Simulation summary

Sr2HfS4 (#139) by GGA-PBEsol -> B_0 66 GPa
Mn2FeCoHfZrSi4 (#3) by PET-OMat-S (machine-learned potential) -> B_0 164 GPa
LiTiNO (#187) by MACE-MPA-0 (machine-learned potential) -> B_0 159 GPa
BeZnSi2Sb4 (I-4) by r²SCAN -> B_0 60 GPa
ordered GaAs0.2Sb0.8 (#160) by PET-OMAD-S (machine-learned potential) -> B_0 51 GPa
BaCaZnAg (#38) by GGA-PBEsol -> B_0 27 GPa
CaPdAgSi2 (#119) by PET-OMAD-S (machine-learned potential) -> B_0 99 GPa
Ga2Al4P3As3 (P3m1) by GGA-PBEsol -> B_0 78 GPa